Formula  Symmetry  Theory  Result
monoclinic Fr<sub>2</sub>AmF<sub>7</sub>  C2/c  r2SCAN  number of electrons in occupied 6d states per Am atom 1.2; centre of gravity of the occupied Am 6d states with respect to the top of the valence band -2.91 eV; number of electrons in occupied 5f states per Am atom 5.4; centre of gravity of the occupied Am 5f states with respect to the top of the valence band -1.56 eV; number of electrons in occupied 2p states per F atom 5.5; centre of gravity of the occupied F 2p states with respect to the top of the valence band -1.60 eV
monoclinic Ni<sub>2</sub>Rh<sub>6</sub>Pt  C2/m  r2SCAN  number of electrons in occupied 3d states per Ni atom 8.7; centroid of the occupied Ni 3d PDOS (E<sub>F</sub> = 0) -2.14 eV; number of electrons in occupied 4d states per Rh atom 8.2; centroid of the occupied Rh 4d PDOS (E<sub>F</sub> = 0) -3.05 eV; number of electrons in occupied 5d states per Pt atom 8.9; centroid of the occupied Pt 5d PDOS (E<sub>F</sub> = 0) -3.88 eV
monoclinic KFeZrSe<sub>3</sub>  P2<sub>1</sub>/m  r²SCAN+rVV10  number of electrons in occupied 3p states per K atom 6.0; centre of gravity of the occupied K 3p states with respect to the top of the valence band -14.48 eV; number of electrons in occupied 3d states per Fe atom 6.6; centre of gravity of the occupied Fe 3d states with respect to the top of the valence band -2.59 eV; number of electrons in occupied 4d states per Zr atom 2.8; number of electrons in occupied 4p states per Se atom 4.8
olivine-type NaSmGeO<sub>4</sub>  -  r2SCAN  number of electrons in occupied 2p states per O atom 5.0; centre of gravity of the occupied O 2p states with respect to the top of the valence band -1.56 eV
Mg4Co5Te3O18  C2/c  r²SCAN+U  number of electrons in occupied 3d states per Co atom 7.2; centre of gravity of the occupied Co 3d states with respect to the top of the valence band -2.50 eV; number of electrons in occupied 5s states per Te atom 0.7; centre of gravity of the occupied Te 5s states with respect to the top of the valence band -10.20 eV; number of electrons in occupied 5p states per Te atom 1.2; centre of gravity of the occupied Te 5p states with respect to the top of the valence band -6.26 eV
tetragonal MnGeAsO  P4/nmm  r²SCAN+rVV10  number of electrons in occupied 3d states per Mn atom 5.7; centroid of the occupied Mn 3d PDOS (E<sub>F</sub> = 0) -2.58 eV; number of electrons in occupied 4s states per Ge atom 1.6; centroid of the occupied Ge 4s PDOS (E<sub>F</sub> = 0) -5.78 eV; number of electrons in occupied 4p states per Ge atom 1.3; centroid of the occupied Ge 4p PDOS (E<sub>F</sub> = 0) -4.01 eV
La3Co2Ge3  Cmcm  r2SCAN  number of electrons in occupied 4s states per Ge atom 1.4; centroid of the occupied Ge 4s PDOS (E<sub>F</sub> = 0) -8.41 eV; number of electrons in occupied 4p states per Ge atom 3.0; centroid of the occupied Ge 4p PDOS (E<sub>F</sub> = 0) -2.32 eV
orthorhombic RbLiCe<sub>2</sub>Se<sub>4</sub>  Cmcm  r²SCAN+rVV10  number of electrons in occupied 4p states per Rb atom 6.0; centre of gravity of the occupied Rb 4p states with respect to the top of the valence band -11.26 eV; number of electrons in occupied 5d states per Ce atom 1.7; number of electrons in occupied 4f states per Ce atom 1.2; centre of gravity of the occupied Ce 4f states with respect to the top of the valence band -0.24 eV; number of electrons in occupied 4p states per Se atom 4.8
monoclinic PbGe<sub>3</sub>Se<sub>4</sub>  Pm  r²SCAN+rVV10  number of electrons in occupied 6s states per Pb atom 1.9; centre of gravity of the occupied Pb 6s states with respect to the top of the valence band -7.49 eV; number of electrons in occupied 6p states per Pb atom 1.7; number of electrons in occupied 4s states per Ge atom 1.8; centre of gravity of the occupied Ge 4s states with respect to the top of the valence band -7.02 eV; number of electrons in occupied 4p states per Ge atom 2.0
tetragonal LaPt<sub>3</sub>Ge  P4mm  r2SCAN  number of electrons in occupied 4s states per Ge atom 1.4; centroid of the occupied Ge 4s PDOS (E<sub>F</sub> = 0) -9.83 eV; number of electrons in occupied 4p states per Ge atom 2.8; centroid of the occupied Ge 4p PDOS (E<sub>F</sub> = 0) -4.37 eV
cubic Pb<sub>2</sub>HoAl<sub>3</sub>O<sub>8</sub>  Pn-3m  r2SCAN  number of electrons in occupied 3p states per Al atom 0.7; centre of gravity of the occupied Al 3p states with respect to the top of the valence band -3.34 eV; number of electrons in occupied 2p states per O atom 5.1; centre of gravity of the occupied O 2p states with respect to the top of the valence band -2.17 eV
rhombohedral FrK<sub>2</sub>Ag<sub>3</sub>Bi<sub>2</sub>  R-3m  r²SCAN+rVV10  number of electrons in occupied 6p states per Bi atom 4.3; centre of gravity of the occupied Bi 6p states with respect to the top of the valence band -1.12 eV
monoclinic SrPb(OH)<sub>2</sub>Br<sub>2</sub>  Cm  r2SCAN  number of electrons in occupied 1s states per H atom 0.3; centre of gravity of the occupied H 1s states with respect to the top of the valence band -5.31 eV; number of electrons in occupied 4p states per Br atom 5.6; centre of gravity of the occupied Br 4p states with respect to the top of the valence band -1.22 eV
BaZn2  Imma  r2SCAN  number of electrons in occupied 5p states per Ba atom 6.0; centroid of the occupied Ba 5p PDOS (E<sub>F</sub> = 0) -14.00 eV; number of electrons in occupied 3d states per Zn atom 10; centroid of the occupied Zn 3d PDOS (E<sub>F</sub> = 0) -7.28 eV
rhombohedral Zr<sub>5</sub>Sn<sub>2</sub>C<sub>3</sub>  R-3m  r2SCAN  number of electrons in occupied 4d states per Zr atom 2.9; number of electrons in occupied 5s states per Sn atom 1.4; centroid of the occupied Sn 5s PDOS (E<sub>F</sub> = 0) -7.67 eV; number of electrons in occupied 5p states per Sn atom 2.8; centroid of the occupied Sn 5p PDOS (E<sub>F</sub> = 0) -3.00 eV; number of electrons in occupied 2p states per C atom 3.3
C18H11BF2N2O2  P21  r²SCAN+rVV10  number of electrons in occupied 2p states per C atom 2.7; centre of gravity of the occupied C 2p states with respect to the top of the valence band -5.08 eV; number of electrons in occupied 1s states per H atom 0.7; centre of gravity of the occupied H 1s states with respect to the top of the valence band -6.23 eV; number of electrons in occupied 2p states per B atom 1.0; centre of gravity of the occupied B 2p states with respect to the top of the valence band -7.44 eV